Simulation summary

When a neutral Cu interstitial defect in MnGeCl4 (No. 12) (simulation box of 36 atoms) is calculated with DD-r2SCANH, the calculated maximum gap around the Fermi energy is 3.264 eV, the calculated E_gap (HOMO-LUMO) is 0.820 eV, the net spin magnetic moment per cell is 29 Bohr magnetons and the highest spin magnetic moment among all atomic sites is 4.622 Bohr magnetons.
When a neutral P self-interstitial in InGa4P3As2 (No. 119) (simulation box of 30 atoms) is calculated with HSE06, the calculated maximum gap around the Fermi energy is 0.848 eV and the calculated E_gap (HOMO-LUMO) is 0.000 eV.